Relaxed structures from a DFT study of N2O adsorbed on Mo(110) precovered with 3.6 PF3 per nm²

They can include metastable forms and reference structures, such as a clean host or a free molecule. Learned potentials proposed many of the starting structures, and made any amorphous part.

A slab (F12Mo64N2OP4), relaxed in rev-vdW-DF2 with the first 32 atoms held:
83
Lattice="10.9074 0 0 -3.6358 10.2836 0 0 0 25" pbc="T T F"
Mo 0 0 6
Mo 2.727 0 6
Mo 5.454 0 6
Mo 8.181 0 6
Mo -0.909 2.571 6
Mo 1.818 2.571 6
Mo 4.545 2.571 6
Mo 7.272 2.571 6
Mo -1.818 5.142 6
Mo 0.909 5.142 6
Mo 3.636 5.142 6
Mo 6.363 5.142 6
Mo -2.727 7.713 6
Mo 0 7.713 6
Mo 2.727 7.713 6
Mo 5.454 7.713 6
Mo 0.909 1.285 8.226
Mo 3.636 1.285 8.226
Mo 6.363 1.285 8.226
Mo 9.089 1.285 8.226
Mo 0 3.856 8.226
Mo 2.727 3.856 8.226
Mo 5.454 3.856 8.226
Mo 8.181 3.856 8.226
Mo -0.909 6.427 8.226
Mo 1.818 6.427 8.226
Mo 4.545 6.427 8.226
Mo 7.272 6.427 8.226
Mo -1.818 8.998 8.226
Mo 0.909 8.998 8.226
Mo 3.636 8.998 8.226
Mo 6.363 8.998 8.226
Mo 2.733 0.042 10.442
Mo 1.81 2.569 10.438
Mo 3.649 5.148 10.442
Mo 6.338 5.137 10.445
Mo 2.719 7.693 10.437
Mo 8.164 7.714 10.424
Mo 4.568 10.268 10.441
Mo -0.886 2.549 10.515
Mo 4.536 2.583 10.47
Mo 7.256 2.565 10.47
Mo -1.804 5.145 10.49
Mo 0.936 5.135 10.452
Mo -0.001 7.708 10.463
Mo 5.446 7.696 10.453
Mo 1.829 10.275 10.469
Mo 7.261 10.266 10.511
Mo 3.633 1.278 12.614
Mo 6.334 1.29 12.579
Mo 8.088 3.926 12.621
Mo -0.857 6.399 12.611
Mo 1.828 6.414 12.587
Mo 4.547 6.452 12.608
Mo -1.744 8.932 12.609
Mo 0.942 8.995 12.597
Mo 3.655 8.987 12.643
Mo 9.026 1.357 12.744
Mo -0.031 3.796 12.714
Mo 2.72 3.841 12.656
Mo 5.435 3.883 12.663
Mo 7.21 6.433 12.676
Mo 6.413 9.047 12.747
Mo 1.012 1.198 12.776
N 9.435 3.025 13.77
N 10.342 0.344 13.958
O 0.45 0.921 14.682
P 6.656 5.704 14.833
P -1.394 8.401 14.871
P 2.421 3.891 15.012
F 5.828 4.266 15.041
P 3.383 9.266 14.982
F -0.822 6.915 15.216
F 6.322 0.312 15.536
F 0.97 3.954 15.654
F -0.328 9.186 15.748
F 5.674 6.516 15.787
F 2.529 8.232 15.825
F 2.967 2.694 15.893
F 3.048 5.076 15.855
F -2.549 8.384 15.949
F 4.639 9.322 15.938
F 7.725 5.359 15.953

A slab (F12Mo64N2OP4), relaxed in rev-vdW-DF2 with the first 32 atoms held:
83
Lattice="10.9074 0 0 -3.6358 10.2836 0 0 0 25" pbc="T T F"
Mo 0 0 6
Mo 2.727 0 6
Mo 5.454 0 6
Mo 8.181 0 6
Mo -0.909 2.571 6
Mo 1.818 2.571 6
Mo 4.545 2.571 6
Mo 7.272 2.571 6
Mo -1.818 5.142 6
Mo 0.909 5.142 6
Mo 3.636 5.142 6
Mo 6.363 5.142 6
Mo -2.727 7.713 6
Mo 0 7.713 6
Mo 2.727 7.713 6
Mo 5.454 7.713 6
Mo 0.909 1.285 8.226
Mo 3.636 1.285 8.226
Mo 6.363 1.285 8.226
Mo 9.089 1.285 8.226
Mo 0 3.856 8.226
Mo 2.727 3.856 8.226
Mo 5.454 3.856 8.226
Mo 8.181 3.856 8.226
Mo -0.909 6.427 8.226
Mo 1.818 6.427 8.226
Mo 4.545 6.427 8.226
Mo 7.272 6.427 8.226
Mo -1.818 8.998 8.226
Mo 0.909 8.998 8.226
Mo 3.636 8.998 8.226
Mo 6.363 8.998 8.226
Mo 8.208 0.01 10.444
Mo 7.26 2.557 10.45
Mo 3.65 5.147 10.45
Mo 9.085 5.148 10.395
Mo 5.44 7.695 10.448
Mo -3.625 10.278 10.433
Mo 5.452 0 10.488
Mo 1.833 2.562 10.49
Mo 4.546 2.607 10.469
Mo 9.996 2.567 10.478
Mo 6.371 5.137 10.483
Mo 0.912 5.153 10.484
Mo 0.01 7.732 10.465
Mo 2.718 7.697 10.451
Mo 8.177 7.71 10.502
Mo -0.932 10.267 10.468
Mo 6.409 1.272 12.594
Mo 9.099 1.281 12.599
Mo 8.163 3.85 12.642
Mo -0.104 3.906 12.64
Mo 5.414 3.889 12.623
Mo 1.865 6.401 12.613
Mo 4.561 6.417 12.607
Mo 7.261 6.441 12.636
Mo -1.804 9.014 12.643
Mo 0.912 8.989 12.633
Mo 3.75 1.234 12.739
Mo 0.924 1.328 12.687
Mo 2.674 3.838 12.69
Mo -0.919 6.445 12.657
Mo 3.659 8.968 12.651
Mo 6.397 9.049 12.669
N 1.27 2.952 13.75
N 3.779 1.389 14.598
P 7.453 3.973 14.868
P -0.203 6.207 14.876
P 3.019 9.248 14.882
P 7.019 9.22 14.924
F 5.846 3.743 15.13
F 1.429 6.244 15.102
F 1.442 9.068 15.234
F -2.303 9.284 15.275
F 6.822 0.351 15.644
F -0.425 4.893 15.742
F 7.537 5.304 15.735
F 10.254 0.19 15.813
O 3.777 1.474 15.771
F 7.931 2.986 16.005
F -0.531 7.227 16.038
F 6.659 8.108 15.989
F 3.543 8.328 16.057

A slab (F12Mo64N2OP4), relaxed in rev-vdW-DF2 with the first 32 atoms held:
83
Lattice="10.9074 0 0 -3.6358 10.2836 0 0 0 25" pbc="T T F"
Mo 0 0 6
Mo 2.727 0 6
Mo 5.454 0 6
Mo 8.181 0 6
Mo -0.909 2.571 6
Mo 1.818 2.571 6
Mo 4.545 2.571 6
Mo 7.272 2.571 6
Mo -1.818 5.142 6
Mo 0.909 5.142 6
Mo 3.636 5.142 6
Mo 6.363 5.142 6
Mo -2.727 7.713 6
Mo 0 7.713 6
Mo 2.727 7.713 6
Mo 5.454 7.713 6
Mo 0.909 1.285 8.226
Mo 3.636 1.285 8.226
Mo 6.363 1.285 8.226
Mo 9.089 1.285 8.226
Mo 0 3.856 8.226
Mo 2.727 3.856 8.226
Mo 5.454 3.856 8.226
Mo 8.181 3.856 8.226
Mo -0.909 6.427 8.226
Mo 1.818 6.427 8.226
Mo 4.545 6.427 8.226
Mo 7.272 6.427 8.226
Mo -1.818 8.998 8.226
Mo 0.909 8.998 8.226
Mo 3.636 8.998 8.226
Mo 6.363 8.998 8.226
Mo 2.71 0.005 10.426
Mo 4.542 2.583 10.418
Mo 6.373 5.159 10.45
Mo 4.547 10.277 10.41
Mo 5.455 0.002 10.483
Mo -0.898 2.586 10.454
Mo 1.835 2.556 10.505
Mo 7.273 2.567 10.484
Mo 0.924 5.143 10.482
Mo 3.657 5.137 10.465
Mo 9.077 5.151 10.461
Mo 0.003 7.71 10.474
Mo 2.725 7.691 10.453
Mo 5.448 7.714 10.481
Mo 8.169 7.704 10.461
Mo 7.266 10.271 10.467
Mo 6.377 1.267 12.627
Mo 9.086 1.261 12.634
Mo -0.099 3.912 12.634
Mo 5.458 3.862 12.641
Mo 8.174 3.863 12.624
Mo -0.884 6.422 12.627
Mo 1.826 6.433 12.631
Mo 4.548 6.41 12.607
Mo 7.282 6.43 12.623
Mo -1.872 8.971 12.638
Mo 0.93 8.975 12.607
Mo 6.368 9.029 12.627
Mo 3.705 1.19 12.714
Mo 0.919 1.344 12.729
Mo 2.701 3.797 12.714
Mo 3.623 8.936 12.678
N 1.272 2.981 13.774
N 3.506 0.968 14.566
P -2.128 8.017 14.743
P 2.894 8.244 14.788
P 8.981 1.17 15
P 5.66 4.165 14.975
F 2.234 6.723 15.007
F 7.465 7.083 15.085
F -1.079 6.871 15.253
F 7.109 4.215 15.644
F 5.114 5.505 15.646
F 1.69 8.96 15.573
O 3.376 0.858 15.727
F 7.566 1.122 15.733
F 6.003 10.246 15.795
F 9.608 2.335 15.867
F 5.014 3.164 16.01
F 3.847 8.128 16.05
F -2.155 8.798 16.117

A slab (F12Mo64N2OP4), relaxed in rev-vdW-DF2 with the first 32 atoms held:
83
Lattice="10.9074 0 0 -3.6358 10.2836 0 0 0 25" pbc="T T F"
Mo 0 0 6
Mo 2.727 0 6
Mo 5.454 0 6
Mo 8.181 0 6
Mo -0.909 2.571 6
Mo 1.818 2.571 6
Mo 4.545 2.571 6
Mo 7.272 2.571 6
Mo -1.818 5.142 6
Mo 0.909 5.142 6
Mo 3.636 5.142 6
Mo 6.363 5.142 6
Mo -2.727 7.713 6
Mo 0 7.713 6
Mo 2.727 7.713 6
Mo 5.454 7.713 6
Mo 0.909 1.285 8.226
Mo 3.636 1.285 8.226
Mo 6.363 1.285 8.226
Mo 9.089 1.285 8.226
Mo 0 3.856 8.226
Mo 2.727 3.856 8.226
Mo 5.454 3.856 8.226
Mo 8.181 3.856 8.226
Mo -0.909 6.427 8.226
Mo 1.818 6.427 8.226
Mo 4.545 6.427 8.226
Mo 7.272 6.427 8.226
Mo -1.818 8.998 8.226
Mo 0.909 8.998 8.226
Mo 3.636 8.998 8.226
Mo 6.363 8.998 8.226
Mo 2.716 0.009 10.422
Mo 0.901 5.137 10.448
Mo -1.814 5.16 10.447
Mo 2.745 7.724 10.447
Mo 4.545 10.266 10.442
Mo 5.442 0.005 10.468
Mo 7.272 2.544 10.454
Mo -0.904 2.582 10.458
Mo 1.836 2.561 10.509
Mo 4.545 2.6 10.47
Mo 6.373 5.133 10.489
Mo 3.643 5.159 10.455
Mo 0.001 7.715 10.489
Mo 5.47 7.704 10.47
Mo 8.168 7.692 10.463
Mo 7.27 10.269 10.47
Mo 6.398 1.239 12.617
Mo 9.083 1.226 12.643
Mo -0.09 3.914 12.64
Mo 5.426 3.865 12.596
Mo -0.884 6.417 12.65
Mo 4.558 6.395 12.625
Mo 7.272 6.446 12.625
Mo 1.835 6.463 12.64
Mo -1.828 9.022 12.641
Mo 0.934 8.984 12.626
Mo 3.638 8.996 12.574
Mo 6.381 9.002 12.628
Mo 3.76 1.244 12.735
Mo 0.95 1.327 12.734
Mo 2.668 3.822 12.704
Mo 8.185 3.849 12.674
N 1.273 2.952 13.78
N 4.054 1.499 14.569
P 7.407 4.439 14.786
P 2.576 6.595 14.849
P 8.837 0.789 14.943
P -1.495 8.491 14.9
F 7.152 6.018 15.14
F 4.197 6.435 15.119
F -1.08 6.938 15.22
F 5.932 3.972 15.266
F 5.322 9.565 15.482
F 7.47 1.111 15.705
O 4.212 1.651 15.727
F 2.443 7.911 15.73
F -0.358 9.127 15.801
F 9.806 1.442 16.008
F 2.151 5.566 15.973
F -2.648 8.566 15.982
F 8.139 4.114 16.147

A slab (F12Mo64N2OP4), relaxed in rev-vdW-DF2 with the first 32 atoms held:
83
Lattice="10.9074 0 0 -3.6358 10.2836 0 0 0 25" pbc="T T F"
Mo 0 0 6
Mo 2.727 0 6
Mo 5.454 0 6
Mo 8.181 0 6
Mo -0.909 2.571 6
Mo 1.818 2.571 6
Mo 4.545 2.571 6
Mo 7.272 2.571 6
Mo -1.818 5.142 6
Mo 0.909 5.142 6
Mo 3.636 5.142 6
Mo 6.363 5.142 6
Mo -2.727 7.713 6
Mo 0 7.713 6
Mo 2.727 7.713 6
Mo 5.454 7.713 6
Mo 0.909 1.285 8.226
Mo 3.636 1.285 8.226
Mo 6.363 1.285 8.226
Mo 9.089 1.285 8.226
Mo 0 3.856 8.226
Mo 2.727 3.856 8.226
Mo 5.454 3.856 8.226
Mo 8.181 3.856 8.226
Mo -0.909 6.427 8.226
Mo 1.818 6.427 8.226
Mo 4.545 6.427 8.226
Mo 7.272 6.427 8.226
Mo -1.818 8.998 8.226
Mo 0.909 8.998 8.226
Mo 3.636 8.998 8.226
Mo 6.363 8.998 8.226
Mo 6.339 5.125 10.428
Mo 3.638 5.152 10.448
Mo 8.173 7.714 10.411
Mo 4.574 10.266 10.441
Mo 2.731 0.013 10.457
Mo 10.882 0.001 10.508
Mo -0.905 2.587 10.459
Mo 1.81 2.559 10.451
Mo 4.54 2.571 10.466
Mo 7.274 2.561 10.48
Mo -1.807 5.154 10.482
Mo 0.94 5.151 10.45
Mo -0.002 7.715 10.486
Mo 2.719 7.706 10.467
Mo 5.445 7.697 10.467
Mo 1.825 10.278 10.477
Mo 1.003 1.293 12.61
Mo 3.656 1.281 12.648
Mo 6.37 1.305 12.579
Mo 2.747 3.86 12.648
Mo 5.443 3.879 12.619
Mo 8.084 3.884 12.631
Mo -0.881 6.429 12.602
Mo 1.823 6.412 12.618
Mo 4.59 6.409 12.608
Mo 0.9 8.988 12.625
Mo -0.027 3.839 12.672
Mo 7.279 6.459 12.656
Mo -1.782 9.035 12.674
Mo 3.613 8.97 12.662
Mo 6.396 8.97 12.709
Mo 9.09 1.308 12.789
N 9.502 3.008 13.764
N 5.896 10.213 14.234
P -1.462 10.105 14.72
P 2.534 4.534 14.874
P 7.875 6.31 14.929
P 2.91 9.13 14.912
F 3.491 0.806 15.021
F 1.142 1.021 15.154
F 1.814 5.983 15.158
F -1.457 6.334 15.308
F 1.391 8.751 15.306
O 5.902 10.198 15.452
F 6.565 0.248 15.658
F 3.799 4.838 15.785
F 7.519 5.016 15.775
F 1.697 3.749 15.96
F 7.418 7.37 16.005
F 3.594 8.284 16.056
F -1.415 9.437 16.153

A slab (F12Mo64N2OP4), relaxed in rev-vdW-DF2 with the first 32 atoms held:
83
Lattice="10.9074 0 0 -3.6358 10.2836 0 0 0 25" pbc="T T F"
Mo 0 0 6
Mo 2.727 0 6
Mo 5.454 0 6
Mo 8.181 0 6
Mo -0.909 2.571 6
Mo 1.818 2.571 6
Mo 4.545 2.571 6
Mo 7.272 2.571 6
Mo -1.818 5.142 6
Mo 0.909 5.142 6
Mo 3.636 5.142 6
Mo 6.363 5.142 6
Mo -2.727 7.713 6
Mo 0 7.713 6
Mo 2.727 7.713 6
Mo 5.454 7.713 6
Mo 0.909 1.285 8.226
Mo 3.636 1.285 8.226
Mo 6.363 1.285 8.226
Mo 9.089 1.285 8.226
Mo 0 3.856 8.226
Mo 2.727 3.856 8.226
Mo 5.454 3.856 8.226
Mo 8.181 3.856 8.226
Mo -0.909 6.427 8.226
Mo 1.818 6.427 8.226
Mo 4.545 6.427 8.226
Mo 7.272 6.427 8.226
Mo -1.818 8.998 8.226
Mo 0.909 8.998 8.226
Mo 3.636 8.998 8.226
Mo 6.363 8.998 8.226
Mo 5.454 0.024 10.438
Mo 1.808 2.55 10.44
Mo -0.897 2.592 10.439
Mo -2.716 7.733 10.443
Mo 10.899 0.002 10.481
Mo 4.535 2.574 10.48
Mo 7.281 2.571 10.478
Mo 0.918 5.138 10.484
Mo 6.355 5.127 10.456
Mo 9.081 5.147 10.48
Mo 3.64 5.161 10.461
Mo 0 7.692 10.453
Mo 2.718 7.711 10.475
Mo 5.466 7.707 10.473
Mo -0.9 10.28 10.481
Mo 4.534 10.27 10.455
Mo 0.89 1.294 12.6
Mo 3.621 1.256 12.628
Mo 6.32 1.282 12.62
Mo 0.003 3.833 12.604
Mo 5.496 3.843 12.61
Mo 8.196 3.869 12.622
Mo -0.931 6.426 12.597
Mo 4.509 6.456 12.616
Mo -1.815 8.983 12.6
Mo 3.659 8.988 12.577
Mo 6.362 9.013 12.624
Mo 9.096 1.273 12.662
Mo 2.709 3.854 12.653
Mo 1.817 6.407 12.664
Mo 7.281 6.418 12.66
Mo 0.897 8.987 12.652
P 8.311 1.482 14.849
P 3.47 3.435 14.808
P 6.561 6.733 14.858
P 1.123 8.323 14.876
F 6.678 1.336 15.063
F 5.055 3.72 15.125
F 1.656 6.785 15.148
F 4.952 6.584 15.158
F 3.488 1.951 15.442
F 6.711 8.123 15.626
F 8.439 2.813 15.71
F -0.097 8.209 15.883
F 2.144 8.992 15.893
F 8.675 0.473 16.013
F 2.94 4.155 16.114
F 7.011 5.811 16.062
O 5.721 2.089 17.88
N 4.935 1.209 18.03
N 4.183 0.37 18.17

A slab (F12Mo64N2OP4), relaxed in rev-vdW-DF2 with the first 32 atoms held:
83
Lattice="10.9074 0 0 -3.6358 10.2836 0 0 0 27.5" pbc="T T F"
Mo 0 0 6
Mo 2.727 0 6
Mo 5.454 0 6
Mo 8.181 0 6
Mo -0.909 2.571 6
Mo 1.818 2.571 6
Mo 4.545 2.571 6
Mo 7.272 2.571 6
Mo -1.818 5.142 6
Mo 0.909 5.142 6
Mo 3.636 5.142 6
Mo 6.363 5.142 6
Mo -2.727 7.713 6
Mo 0 7.713 6
Mo 2.727 7.713 6
Mo 5.454 7.713 6
Mo 0.909 1.285 8.226
Mo 3.636 1.285 8.226
Mo 6.363 1.285 8.226
Mo 9.089 1.285 8.226
Mo 0 3.856 8.226
Mo 2.727 3.856 8.226
Mo 5.454 3.856 8.226
Mo 8.181 3.856 8.226
Mo -0.909 6.427 8.226
Mo 1.818 6.427 8.226
Mo 4.545 6.427 8.226
Mo 7.272 6.427 8.226
Mo -1.818 8.998 8.226
Mo 0.909 8.998 8.226
Mo 3.636 8.998 8.226
Mo 6.363 8.998 8.226
Mo -0.898 2.591 10.438
Mo 1.808 2.551 10.439
Mo -2.717 7.733 10.44
Mo -0.01 7.693 10.439
Mo 5.461 0.015 10.456
Mo 10.899 0.003 10.48
Mo 4.536 2.573 10.479
Mo 7.281 2.57 10.476
Mo 0.918 5.14 10.48
Mo 6.356 5.127 10.454
Mo 9.082 5.146 10.481
Mo 3.643 5.158 10.456
Mo 2.719 7.716 10.475
Mo 5.463 7.711 10.476
Mo -0.901 10.28 10.482
Mo 4.538 10.268 10.457
Mo 0.897 1.302 12.603
Mo 3.621 1.265 12.622
Mo 6.324 1.302 12.614
Mo 0.014 3.843 12.602
Mo 5.494 3.841 12.612
Mo 8.195 3.876 12.621
Mo -0.922 6.443 12.603
Mo 1.802 6.407 12.623
Mo 4.502 6.444 12.611
Mo -1.805 8.984 12.602
Mo 3.676 8.984 12.615
Mo 6.377 9.018 12.625
Mo 9.105 1.283 12.658
Mo 2.714 3.861 12.66
Mo 7.285 6.423 12.657
Mo 0.899 9 12.66
P 8.362 1.629 14.84
P 3.459 3.509 14.843
P 6.534 6.793 14.832
P 1.644 8.663 14.843
F 6.755 1.416 15.116
F 5.061 3.725 15.131
F 4.937 6.549 15.132
F 3.251 8.873 15.13
F 6.572 8.237 15.525
F 3.387 2.082 15.562
F 8.435 3.046 15.574
F 1.569 7.249 15.584
F 8.825 0.763 16.082
F 2.98 4.358 16.089
F 7.036 5.981 16.094
F 1.18 9.533 16.085
N 6.086 1.714 18.274
N 5.997 0.722 18.82
O 2.267 9.968 19.393

A slab (F12Mo64N2OP4), relaxed in rev-vdW-DF2 with the first 32 atoms held:
83
Lattice="10.9074 0 0 -3.6358 10.2836 0 0 0 27.5" pbc="T T F"
Mo 0 0 6
Mo 2.727 0 6
Mo 5.454 0 6
Mo 8.181 0 6
Mo -0.909 2.571 6
Mo 1.818 2.571 6
Mo 4.545 2.571 6
Mo 7.272 2.571 6
Mo -1.818 5.142 6
Mo 0.909 5.142 6
Mo 3.636 5.142 6
Mo 6.363 5.142 6
Mo -2.727 7.713 6
Mo 0 7.713 6
Mo 2.727 7.713 6
Mo 5.454 7.713 6
Mo 0.909 1.285 8.226
Mo 3.636 1.285 8.226
Mo 6.363 1.285 8.226
Mo 9.089 1.285 8.226
Mo 0 3.856 8.226
Mo 2.727 3.856 8.226
Mo 5.454 3.856 8.226
Mo 8.181 3.856 8.226
Mo -0.909 6.427 8.226
Mo 1.818 6.427 8.226
Mo 4.545 6.427 8.226
Mo 7.272 6.427 8.226
Mo -1.818 8.998 8.226
Mo 0.909 8.998 8.226
Mo 3.636 8.998 8.226
Mo 6.363 8.998 8.226
Mo 5.459 0.02 10.45
Mo -0.898 2.591 10.441
Mo 1.808 2.551 10.437
Mo -2.715 7.733 10.441
Mo -0.009 7.693 10.438
Mo 10.898 0.003 10.482
Mo 4.538 2.573 10.478
Mo 7.281 2.566 10.478
Mo 0.916 5.14 10.477
Mo 6.351 5.125 10.46
Mo 9.081 5.145 10.481
Mo 3.642 5.162 10.451
Mo 2.721 7.714 10.477
Mo 5.464 7.708 10.477
Mo -0.901 10.282 10.478
Mo 4.534 10.268 10.46
Mo 0.904 1.294 12.606
Mo 3.622 1.273 12.619
Mo 6.331 1.297 12.625
Mo 0.011 3.841 12.601
Mo 5.477 3.843 12.6
Mo 8.187 3.872 12.623
Mo -0.912 6.435 12.607
Mo 1.804 6.415 12.618
Mo 4.513 6.443 12.627
Mo -1.805 8.984 12.599
Mo 3.657 8.986 12.596
Mo 6.368 9.014 12.622
Mo 9.101 1.276 12.663
Mo 2.715 3.862 12.652
Mo 7.286 6.416 12.656
Mo 0.9 9 12.653
P 8.39 1.46 14.878
P 3.174 3.675 14.949
P 6.578 6.633 14.869
P 1.297 8.796 14.965
F 6.767 1.407 15.148
F 4.956 6.57 15.138
F 4.709 3.654 15.439
F 2.809 8.743 15.503
F 6.813 7.948 15.731
F 2.707 2.414 15.794
F 8.632 2.753 15.776
F 0.774 7.542 15.787
F 8.747 0.395 15.993
F 2.69 4.782 15.976
F 6.948 5.595 16.001
F 0.796 9.908 15.978
O 7.994 4.414 18.641
N 8.039 3.272 18.968
N 8.087 2.181 19.281
